C8H8DyNO9 [P-1] was studied in r²SCAN+rVV10, where its elastic stiffness constant C44 equals 26.2 GPa, its elastic stiffness constant C55 equals 10.6 GPa, its elastic stiffness constant C66 equals 5.3 GPa, its elastic stiffness constant C14 equals -9.1 GPa, its elastic stiffness constant C15 equals -2.0 GPa and its elastic stiffness constant C16 equals 1.5 GPa.

Within r2SCAN, Y2PdSi2 [C2/m] is found to have an elastic stiffness constant C46 of 7.5 GPa.

Within r²SCAN+rVV10, Sr6As3N [P21/c] is found to have an elastic stiffness constant C44 of 25.2 GPa, an elastic stiffness constant C55 of 18.3 GPa, an elastic stiffness constant C66 of 23.6 GPa, an elastic stiffness constant C15 of -1.7 GPa, an elastic stiffness constant C25 of -6.3 GPa and an elastic stiffness constant C35 of 7.8 GPa.

Within r²SCAN+rVV10, C17H18O3 [P-1] is found to have an elastic stiffness constant C11 of 20.0 GPa, an elastic stiffness constant C12 of 8.1 GPa, an elastic stiffness constant C13 of 10.3 GPa, an elastic stiffness constant C22 of 18.6 GPa, an elastic stiffness constant C23 of 11.5 GPa and an elastic stiffness constant C33 of 31.7 GPa.